Simulation summary

Formula & Case & Theory & Remark & e²Qq/h for ¹⁰¹Ru [MHz] \\
\hline
wurtzite aluminium nitride & Ru dopant on an Al site, charge -2, spin 3/2, about C3v symmetry, nucleus: Ru with 4 N at 2.16 to 2.21 Å, part of the defect and with the most spin & DD-PBE0 on HSE06 geometries & not checked against measurements & 10.6 \\